Calculated properties

With harmonic transition-state theory on RPBE//rev-vdW-DF2, we obtain for HCOOH* → COOH* + H* on Ru(0001) with 1.3 chd per nm² (1.59 nm² cell, chd: 1,3-cyclohexadiene) (remark: the search may have missed a lower arrangement of the layer) a lg(k_fwd/s⁻¹) at 200 °C of 8.9, a lg(k_fwd/s⁻¹) at 300 °C of 9.5, a lg(k_fwd/s⁻¹) at 400 °C of 10.0 and a common logarithm of the rate constant of the back reaction in s⁻¹ per site, at 300 °C and unit coverages of 4.3.
Calculations on the reaction Rh(MeCp)(chd)* → Rh(cyclo[C(CH2)CHCHCHCH])(chd)* + H* on Rh(211) (chd: 1,3-cyclohexadiene) with harmonic transition-state theory on r2SCAN+rVV10//rev-vdW-DF2 (remark: the same calculation in rev-vdW-DF2 missed its lab check on barriers; an adsorbate's ring lies on the surface, and has nearly left its metal; the slab's lower magnetic state isn't used) yield a lg(k_fwd/s⁻¹) at 200 °C of 9.4, a lg(k_fwd/s⁻¹) at 300 °C of 10.0 and a lg(k_fwd/s⁻¹) at 400 °C of 10.4.
Calculations on CCCHC(C)O(ads) → CCCHCC(ads) + O(ads) on Al/Cu-terminated θ-CuAl2(101) with harmonic transition-state theory on RPBE//rev-vdW-DF2 (remark: the surface itself rearranges; a much lower path may exist) yield a lg(k_fwd/s⁻¹) at 200 °C of -1.7, a lg(k_fwd/s⁻¹) at 300 °C of 0.9, a lg(k_fwd/s⁻¹) at 400 °C of 2.8 and a common logarithm of the rate constant of the back reaction in s⁻¹ per site, at 300 °C and unit coverages of -3.0.
Calculations on c-[C(CH2C)CHCHCHCH]* → CHCHCHCHCCH2C* on Ir(100) with harmonic transition-state theory on rev-vdW-DF2 (remark: this method missed its lab check on barriers) yield a lg(k_fwd/s⁻¹) at 200 °C of 1.7, a lg(k_fwd/s⁻¹) at 300 °C of 3.7, a lg(k_fwd/s⁻¹) at 400 °C of 5.1 and a lg(k_rev/s⁻¹) at 300 °C of 5.9.
With harmonic transition-state theory on r2SCAN+rVV10//rev-vdW-DF2, we obtain for the reaction MoCp(NO)* → Mo(NO)* + (Cp)* on Mo(111) (remark: the same calculation in rev-vdW-DF2 missed its lab check on barriers) a lg(k_fwd/s⁻¹) at 200 °C of 7.3, a lg(k_fwd/s⁻¹) at 300 °C of 8.2 and a lg(k_fwd/s⁻¹) at 400 °C of 8.9.
Calculations on the reaction Mo(C6H6)2* → Mo(cyclo[CCHCHCHCHCH])(C6H6)* + H* on Si-terminated tetragonal MoSi2(112) precovered with 4.8 I per nm² (slab area 1.65 × 10⁻¹⁴ cm² per cell) with harmonic transition-state theory on optB88-vdW//rev-vdW-DF2 (remark: the same calculation in rev-vdW-DF2 missed its lab check on clean surfaces' barriers; includes a transfer of charge that depends on the cell, and is probably overstated; the surface itself rearranges; the layer rearranges into a higher form than its reference, and a lower one may exist; only an estimate, as no saddle converged; may be too fast, as any rise to the separated fragments isn't counted) yield a lg(k_fwd/s⁻¹) at 200 °C of -2.0, a lg(k_fwd/s⁻¹) at 300 °C of 0.4 and a lg(k_fwd/s⁻¹) at 400 °C of 2.1.
Calculations on the reaction Ni(dmap)2* → Ni(CH3N(CH3)CH2C(CH3)O)(dmap)* + H* on Ni/Si-terminated NiSi(111) precovered with 1.3 dmap per nm² (1.54 nm² cell, dmap: 1-dimethylamino-2-propoxide) with harmonic transition-state theory on rev-vdW-DF2 (remark: this method missed its lab check on clean surfaces' barriers; the barrier may be far too high, as the path may not begin at the reactant's lowest pose; may be too fast, as any rise to the separated fragments isn't counted) yield a lg(k_fwd/s⁻¹) at 200 °C of -5.7, a lg(k_fwd/s⁻¹) at 300 °C of -2.0, a lg(k_fwd/s⁻¹) at 400 °C of 0.6 and a log10 of the probability of reaction per impinging gas molecule at 300 °C, provided the layer does not block it of 0.0.
With harmonic transition-state theory on r2SCAN+rVV10//rev-vdW-DF2, we obtain for the elementary step CH3C(CH2)NCHCHN* + * → CH2C(CH2)NCHCHN* + H* on NiAl(100) with Al termination (remark: the same calculation in rev-vdW-DF2 missed its lab check on barriers) a lg(k_fwd/s⁻¹) at 200 °C of 2.4, a lg(k_fwd/s⁻¹) at 300 °C of 4.2, a lg(k_fwd/s⁻¹) at 400 °C of 5.5 and a common logarithm of the rate constant of the back reaction in s⁻¹ per site, at 300 °C and unit coverages of -1.8.
With harmonic transition-state theory on r2SCAN+rVV10//rev-vdW-DF2, we obtain for the reaction Al(CH2CHCH2)(N(CH3)2)* → Al(N(CH3)2)* + CH2CHCH2* on Al-terminated Ni2Al3(10-11) (remark: the same calculation in rev-vdW-DF2 missed its lab check on barriers; the barrier may be too low, as DFT didn't follow the whole path) a lg(k_fwd/s⁻¹) at 200 °C of 0.9, a lg(k_fwd/s⁻¹) at 300 °C of 3.1, a lg(k_fwd/s⁻¹) at 400 °C of 4.7 and a common logarithm of the rate constant of the back reaction in s⁻¹ per site, at 300 °C and unit coverages of 4.4.